First-principles data

When MnAg₂ (space group C2/m, No. 12) (+0.5% biaxial strain in the (010) plane) is calculated with GGA-PBEsol, the maximum distance from Ag to its first-shell neighbors is 2.920 Å and the out-of-plane strain normal to (010) is -0.753 %.